Calculated properties

* Mn transport along the (11-21)/[1-100] symmetric tilt grain boundary in hexagonal close-packed Ru: PBEsol (remark: the same calculation in r2SCAN missed its lab check) total activation energy for diffusion along [1-100] 3.31 eV, total activation energy for diffusion along [11-2-6] 3.31 eV, change in diffusion activation energy from bulk to boundary (direction of lowest activation energy) -1.95 eV, segregation-corrected activation energy difference, Qgb + E_seg − Q_bulk (easiest direction) -2.19 eV
* Si diffusion along the symmetrical [1-10] tilt boundary (Σ = 3, (112) boundary plane) in face-centred cubic Ir: r2SCAN (remark: this method missed its lab check) total activation energy for diffusion along [1-10] 2.36 eV, total activation energy for diffusion along [11-1] 2.82 eV
* W lattice diffusion in face-centred cubic Rh: RPBE (remark: the same calculation in r2SCAN missed its lab check) diffusion activation energy Q, including any defect formation 3.90 eV
* diffusion of fluorine in bulk copper: RPBE (remark: the same calculation in r2SCAN missed its lab check) diffusion activation energy Q, including any defect formation 1.04 eV